HSE gives the F_i defect in GeAsSe (space group Pnna) (remark: a lower state may be missing; this method missed its lab check) a highest stable charge of 1 e and a lowest stable charge of -1 e. r2SCAN+rVV10 with HSE06 band edges gives the Ni_i defect in h-boron nitride (remark: a lower state may be missing) a highest stable charge of 2 e.